Computed values

Task: estimate the LDA (VWN) result for the (100) surface of FePd2Cu (I4/mmm) (9.7 Å film) (remark: doubtful: it includes the strain energy of another functional's geometry).
Answer: surface energy 2.26 J/m²

Task: estimate the r2SCAN result for the (0 1 0) surface of monoclinic Li2PtO3 (No. 12) (t_film = 13.5 Å).
Answer: surface energy 3.06 J/m²